First-principles data

| compound | space group | system | functional | result |
|---|---|---|---|---|
| MnFePtNi | Pmmm | +3% uniaxial strain along [100], other dimensions held | PET-OMat-S (machine-learned potential) | E$_{strained}$ − E$_{unstrained}$ 7.346 meV/atom; uniaxial stress (+ tensile, − compressive) 5.969 GPa |
| TaNbV$_2$O$_{10}$ | Pm | +0.5% biaxial strain in the (100) plane | DFT (PBE) | E$_{strained}$ − E$_{unstrained}$ 0.041 meV/atom; average in-plane stress (tensile positive) 0.432 GPa |
| Na$_2$VF$_6$ | C2/m | - | DFT (PBE) | shortest interatomic distance involving V 1.853 Å |
| PtCuGa | F-43m | on the lattice of PtCuNi | MACE-MPA-0 (machine-learned potential) | lowest q = 0 optical phonon frequency ν$_{opt}$ (minus sign if imaginary) 137.6 cm^-1 |
| In$_4$YSc$_3$N$_8$ | P3m1 | -1% biaxial strain in the (11-20) plane | SevenNet-0 (machine-learned potential) | E$_{strained}$ − E$_{unstrained}$ 1.420 meV/atom; average in-plane stress (tensile positive) -1.419 GPa |
| NbMoSe$_4$ | P-6m2 | - | optB88-vdW | near-Fermi-level density of states (DOS, window half-width ≈ 0.2 eV) 0.484 states/eV per atom |
| WTe2 | - | sheet, +0.8% biaxial strain in its plane | DFT (PBE) | electron affinity χ 3.73 eV |
| Fe3Ni3AlSb | Amm2 | - | AM05 | near-Fermi-level density of states (DOS, window half-width ≈ 0.2 eV) 0.816 states/eV per atom; electron spin polarization in an energy window around E$_F$ -31.63 %; highest spin moment of any atom 1.986 μB |